compound	symmetry	system	functional	remark	result
tetragonal ZrPdGe2	P4/nmm	-	MACE-MPA-0 (machine-learned potential)	-	shear modulus (VRH average) 72.67 GPa; Young's modulus (Voigt–Reuss–Hill average) 182.3 GPa; elastic constant C11 210.2 GPa; elastic constant C12 115.4 GPa; elastic constant C13 84.63 GPa; elastic constant C33 150.6 GPa
monoclinic Mn2GeCl6	C2/m	↑↓↑↓ spin order	rVV10	-	max. atomic spin moment ms 4.348 μ_B; energy relative to the ferromagnetically initialized state -8.296 meV per Mn atom
trigonal CdZn2BiSb	P-3m1	biaxially strained by -1.5% in the (0001) plane, cell otherwise fixed	HSE06	-	DOS within ~0.2 eV of EF 0.231 states/eV per atom
orthorhombic ordered Cd0.6Hg0.4Se0.8Te0.2	Imm2	-	HSE06	-	calculated E_gap 0.6 eV
tetragonal ordered In0.5Ga0.5Te	I4/mcm	-	r2SCAN	doubtful: it includes the strain energy of another functional's geometry	relative energy E_rel (reference: I222 structure) -57.24 meV/atom
GaVO4	P2/c	-	PBEsol	-	mean atomic volume 10 Å3/atom
La3YSc2O9	P3m1	-	HSE06	-	calculated E_gap 5.0 eV
SiAsS3	C2/m	-	r2SCAN+rVV10	-	mean atomic volume 22 Å3/atom
monoclinic Ti2WAl2	C2/m	biaxially strained by +2.4% in the (001) plane, cell otherwise fixed	rSCAN	-	DOS within ~0.2 eV of EF 0.714 states/eV per atom
Ta3Nb2MoC6	P3m1	-	PBEsol	-	DOS within ~0.4 eV of EF 0.385 states/eV per atom
triclinic ordered Sn0.25Si0.75SbS	P1	-	PET-OMat-S+D3(BJ) (machine-learned potential)	-	shear modulus (VRH average) 12.71 GPa; Young's modulus (Voigt–Reuss–Hill average) 31.88 GPa; Poisson's ratio (Voigt–Reuss–Hill average) 0.254
rhombohedral Fe2CoPd3Ni2	R3m	under 6 GPa pressure	MACE-MPA-0 (machine-learned potential)	-	mean atomic volume 13 Å3/atom